First-principles data

## MoV2W (space group Fm-3m), at 3 gigapascals
HSEsol results
density of states within about 0.2 eV of the Fermi energy: 0.579 states/eV per atom
Fermi velocity averaged over the Fermi surface: 7.547 10⁵ m/s

## TiGeSi (space group C2/m)
OFR2 results
density of states within about 0.2 eV of the Fermi energy: 0.512 states/eV per atom

## MnP2RuSr (space group I-4m2)
DFT-LDA results
remark: not the ground state
density of states within about 0.2 eV of the Fermi energy: 0.784 states/eV per atom
spin polarisation near the Fermi level: -8.54 %
largest local magnetic moment (spin contribution): 0.135 μ_B

## AsBaRu (space group P4/nmm), under biaxial strain of +1% in the (001) plane
WC results
remark: doubtful: it relaxed to a cell whose proportions differ from the given one's by over 8%
density of states within about 0.2 eV of the Fermi energy: 0.771 states/eV per atom
ΔE vs. the undeformed cell: 1.897 meV per atom
average of the two in-plane principal stresses (tension taken as positive): 0.998 GPa

## CaCo2O6 (space group P-31m), in the unit cell of CaIr2O6
HSE results
density of states within about 0.2 eV of the Fermi energy: 0.304 states/eV per atom
spin polarisation near the Fermi level: -100 %
largest local magnetic moment (spin contribution): 0.749 μ_B

## Mg3Sc4Ta (space group P4/mmm)
GGA-PBEsol results
density of states within about 0.2 eV of the Fermi energy: 1.148 states/eV per atom
modulus of rigidity (Hill average): 31.31 GPa
isotropic Young's modulus in the Voigt–Reuss–Hill (VRH) scheme: 79.81 GPa
c11: 112.1 GPa
c12: 15.24 GPa
c13: 50.13 GPa

## Cd2S2SnTe (space group P3m1)
DFT-LDA results
density of states within about 0.2 eV of the Fermi energy: 0.134 states/eV per atom

## Al2Ba (space group Fd-3m)
GGA-PBEsol results
density of states within about 0.2 eV of the Fermi energy: 0.564 states/eV per atom
intraband plasma frequency ωp (isotropic average): 4.853 eV
mean ρ0 × λ over crystal directions: 14.34 10⁻¹⁶ Ω m²

## MgSc2Zr (space group Pmm2)
r²SCAN+SOC results
density of states within about 0.2 eV of the Fermi energy: 1.346 states/eV per atom
Fermi velocity averaged over the Fermi surface: 1.958 10⁵ m/s

## Au2BaGaGe (space group I-4m2), -2.25% biaxial (110) strain at constant perpendicular cell length
GGA-PBEsol results
density of states within about 0.2 eV of the Fermi energy: 0.448 states/eV per atom
ΔE vs. the undeformed cell: 12.00 meV per atom
average of the two in-plane principal stresses (tension taken as positive): -4.034 GPa

## GeSi3 (space group Cc)
r²SCAN results
density of states within about 0.2 eV of the Fermi energy: 0.061 states/eV per atom

## Sr2Cu (space group I4/mcm), on the lattice of Sr2Au
HSE results
density of states within about 0.2 eV of the Fermi energy: 0.689 states/eV per atom

## CoTa (space group Pm-3m), in the unit cell of VCo
rev-vdW-DF2+SOC results
density of states within about 0.2 eV of the Fermi energy: 1.318 states/eV per atom
largest local magnetic moment (spin contribution): 0.000 μ_B

## AuFe4Zr (space group F-43m), under biaxial strain of -1.5% in the (001) plane
PBEsol+SOC results
density of states within about 0.2 eV of the Fermi energy: 1.004 states/eV per atom
largest local magnetic moment (spin contribution): 2.083 μ_B
maximum absolute m_orb over all atomic sites: 0.052 μ_B

## Fe5Pt (space group Cmmm)
PBEsol+SOC results
density of states within about 0.2 eV of the Fermi energy: 0.684 states/eV per atom
largest local magnetic moment (spin contribution): 2.623 μ_B
maximum absolute m_orb over all atomic sites: 0.093 μ_B

## Au2Br3Cl (space group Pm), at 8 gigapascals
optB86b-vdW results
density of states within about 0.2 eV of the Fermi energy: 0.478 states/eV per atom